Crystal; Symmetry; System; Theory; Remark; Result
hafnium oxide; Pca21; substitutional Sn on the Hf site, optimal growth conditions for forming the defect; r2SCAN with HSE06 band edges; further charges may be stable; "formation energy with Fermi level at valence band top (charge 0) 0.53 eV; formation energy with Fermi level at valence band top (charge -1) 5.22 eV; formation energy with Fermi level at valence band top (charge -2) 9.49 eV"
CaIrF6; Fm-3m; -; DFT-r2SCAN; -; "sizes of spin moments (with spin-orbit coupling, Ir) 0.00 μB; net spin moment (with spin-orbit coupling) 0.01 μB per formula unit"
rhombohedral perovskite lanthanum aluminate; -; complex formed by H at an interstitial site and substitutional Mg on the Al site; DFT-HSE06; a level of Mg_Al–H_i may be missing; "metastable transition level above valence band (-1/-2) 3.35 eV; metastable transition level below conduction band (-1/-2) 2.11 eV"
Cd5TeS4; I-4m2; -; HSE06+SOC; -; undoped conductivity over relaxation time (600 K) 3.3e-05 ×10¹⁸ per Ω m s
SrLaCu; Pmma; -; DFT-r2SCAN; -; "states at Fermi level 0.77 per eV per atom; unenhanced Sommerfeld coefficient 5.43 mJ/(mol K²)"
gamma′-gallium selenide; R-3m; -; r2SCAN+SOC; -; undoped Seebeck coefficient with scattering by density of states (600 K) -880 μV/K
Ag4MnSb2S6; P21/c; -; r2SCAN+SOC; -; "magnetic anisotropy constant 0.0075 MJ/m³; magnetic anisotropy energy 0.013 meV per magnetic atom"
Ba2IrAl2; R-3m; -; DFT-r2SCAN; -; "field gradient Vzz (Ba) -3.74 ×10²¹ V/m²; quadrupole coupling size (Ba) 21.4 MHz; highest NQR line (Ba) 10.7 MHz; field gradient Vzz (Ir) 11.8 ×10²¹ V/m²; field gradient's asymmetry (Ir) 0.00"
Ba3Ir2O9; R-3c; -; DFT-r2SCAN; -; "field gradient Vzz (Ir) -0.68 ×10²¹ V/m²; field gradient's asymmetry (Ir) 0.00"
skutterudite iridium triarsenide; -; As vacancy; DFT-HSE06; further charges may be stable; "transition level above valence band (-1/-2) 0.23 eV; transition level below conduction band (-1/-2) 0.52 eV; transition level above valence band (-2/-3) 0.50 eV; transition level below conduction band (-2/-3) 0.26 eV"
monolayer CdI2 stacked on monolayer Bi2Te2S; -; -; HSE06 with a spin-orbit shift; -; "calculated lower sheet's gap 0.576 eV; calculated upper sheet's gap 3.116 eV"
Fd-3m C(110)/F-43m BeS(110); -; -; r2SCAN+rVV10 with HSE06 band edges; this method missed its lab check; "valence offset (film less substrate) 1.55 eV; conduction offset (film less substrate) 2.77 eV"
Ba2TiSnO6; Fm-3m; electrons; HSE06+SOC; -; Seebeck coefficient at 600 K (doping 1e+21 per cm³) -168 μV/K
Bi4Te3Se3; R3m; -; r2SCAN+SOC; The undoped crystal's own electrons and holes change the coefficient by 10 μV/K or more up to 10¹⁹ per cm³ at 300 K, up to 10²⁰ at 600 K and up to 10²⁰ at 900 K, and the second set's often at heavier doping and lower temperature too. Those values hang on the gap, and on giving electrons and holes the same relaxation time. r2SCAN usually makes a gap too narrow. HSE06 gives these bands a gap of 0.17 eV; undoped conductivity over relaxation time (300 K) 0.17 ×10¹⁸ per Ω m s
F-43m CdS(111)A/R3m Sb2TeSe2(0001) interface; -; -; r2SCAN+rVV10; -; interface dipole 0.46 eV
Li3Co2Fe2O8; P-1; -; r2SCAN+U shifted to the HSE06 gap; -; "refractive index at 589 nm (at 45° from c) 2.35; refractive index at 589 nm (at 13° from b) 2.38; refractive index at 589 nm (at 44° from a) 2.55"
ZrCo12B6; R-3m; -; r2SCAN+SOC; -; "magnetic anisotropy constant -0.33 MJ/m³; magnetic anisotropy energy -0.062 meV per magnetic atom"
ZnPt2AuO6; Cmmm; -; DFT-r2SCAN; -; "field gradient Vzz (Au) 33.4 ×10²¹ V/m²; field gradient's asymmetry (Au) 0.19"
BaAu2SiS4; I222; -; r2SCAN+rVV10; -; "rms displacement at 298 K (Si, a) 0.095 Å; rms displacement at 298 K (Si, b) 0.108 Å; rms displacement at 298 K (Si, c) 0.125 Å; rms displacement at 298 K (S, a) 0.117 Å; rms displacement at 298 K (S, b) 0.123 Å; rms displacement at 298 K (S, c) 0.138 Å"
berlinite-type AlPO4(10−12)–TiN(001) interface; -; -; r2SCAN+rVV10; this method failed a lab check: a work of adhesion's change between two substrates; "work of separation 0.54 J/m²; work of adhesion (at most twice the metal's surface energy) 0.54 J/m²; contact angle 134 degrees"
NaCd4P3; R-3m; -; HSE06+SOC; -; undoped Seebeck coefficient with scattering by density of states (300 K) -1104 μV/K
Cd2ZnO3; Imm2; Cd self-interstitial, optimal growth conditions for forming the defect; r2SCAN with HSE06 band edges; further charges may be stable; "formation energy with Fermi level at valence band top (charge +2) -1.80 eV; formation energy with Fermi level at valence band top (charge +1) -0.58 eV; formation energy with Fermi level at valence band top (charge 0) 0.66 eV"
VCoNiIr; Pmmm; -; r2SCAN+SOC; -; "orbital moments (spins along b, V) -0.018 μB; orbital moments (spins along b, Ni) 0.001 μB; orbital moments (spins along b, Ir) 0.049 μB; orbital moments (spins along c, V) -0.026 μB"
ReP3; Pnma; hole-type charge carriers; HSE06+SOC; -; highest power factor over relaxation time (600 K) 9.9 ×10¹⁰ W/(m K² s)